DFT results

WMo2Br12 (P-31m) by r2SCAN+rVV10 => formation energy -0.66 eV per atom
LaPt2Au3 (P6/mmm), spin polarization neglected by r²SCAN => formation energy -0.63 eV per atom
V5Si3C Nowotny phase by r²SCAN => formation energy -0.64 eV per atom
Sr2BN2F (P4/nmm) by r²SCAN => formation energy -1.95 eV per atom
URuSi (Pnma), spin polarization neglected by r²SCAN => formation energy -0.56 eV per atom
LiIrSi (Fdd2) by r²SCAN => formation energy -0.57 eV per atom
ScMgAlC2 (P3m1) by r²SCAN => formation energy -0.29 eV per atom
LuCo3 (R-3m) by r²SCAN => formation energy -0.16 eV per atom
UAsN (P4/nmm) by r2SCAN+rVV10 => formation energy -1.13 eV per atom
ZnCrMoS4 (Imm2) by r²SCAN => formation energy -0.92 eV per atom
Ta5B3N (P21/m) by r²SCAN => formation energy -0.89 eV per atom
CaBe2O3 (Cmc21) by r²SCAN => formation energy -3.01 eV per atom
RbOH·4H2O (Amm2) by r2SCAN+rVV10 => formation energy -1.13 eV per atom
La2MgAl2 (P4/mbm), spin polarization neglected by r²SCAN => formation energy -0.32 eV per atom
ScAuCd (P-62m) by r²SCAN => formation energy -0.60 eV per atom
Y2Sn5 (Pmmn) by r²SCAN => formation energy -0.55 eV per atom
NaNi2ScO6 (P21/m) by PBE => formation energy -1.47 eV per atom
rosiaite-type calcium metaantimonate by r²SCAN => formation energy -2.07 eV per atom
BeSiS3 (C2221) by r²SCAN => formation energy -0.89 eV per atom
TiGa2 (Cmmm) by r²SCAN => formation energy -0.48 eV per atom
Sr2RuO3Cl (P4/nmm) by r2SCAN+rVV10 => formation energy -2.32 eV per atom
IrSeBr (Pnma) by r2SCAN+rVV10 => formation energy -0.31 eV per atom
SrFeBe2H8 (P-3m1) by r²SCAN => formation energy -0.18 eV per atom
KLiMgSe2 (I-4m2) by r2SCAN+rVV10 => formation energy -1.47 eV per atom
HfAsTe (Immm) by r2SCAN+rVV10 => formation energy -0.93 eV per atom
U2PN2 (P-3m1) by r²SCAN => formation energy -1.60 eV per atom
Li3Sc3Pd2Sn3 (P3m1) by r²SCAN => formation energy -0.70 eV per atom
CaBeVN3 (Cc) by r²SCAN => formation energy -1.16 eV per atom
TaIrGe (Pnma) by r²SCAN => formation energy -0.50 eV per atom
HfNiAl (P-62m), no spin by PBE => formation energy -0.64 eV per atom
NaNbO2 (P63/mmc) by r2SCAN+rVV10 => formation energy -2.52 eV per atom
LiBaCuS2 (I-4m2) by r²SCAN => formation energy -1.50 eV per atom